Calculated properties

PtF₆/SiH₄/H₂ thermal ALD process for PtSi on Si-terminated PtSi(011) (b < a < c), doses: 10 Pa for 2 s then 100 Pa for 10 s then 100 Pa for 10 s, with 5 s purges by a mean-field microkinetic model on RPBE//rev-vdW-DF2 (worse than guessing on published processes) (remark: this model missed its lab check; some by-products' volatility is assumed; saturation is unsure, as dense layers rebuild the surface; no growth of PtSi; that may be false, as this functional puts deposition too far uphill) → net growth per cycle of platinum at a deposition temperature of 100 °C 0.00 atoms/nm², net growth per cycle of silicon at a deposition temperature of 100 °C 0.00 atoms/nm², net growth per cycle of platinum at a deposition temperature of 200 °C 0.00 atoms/nm², net growth per cycle of silicon at a deposition temperature of 200 °C 0.00 atoms/nm²